Simulation summary

A15 Mo$_{3}$Pt in Pm$\bar{3}$n, No. 223 was studied in DFT (PBEsol), where its E$_{form}$ equals -0.13 eV/atom.

Within PET-OMat-S (machine-learned potential), SrSnCuSe$_{3}$ in P2$_{1}$/m, No. 11 is found to have an E$_{form}$ of -0.84 eV/atom.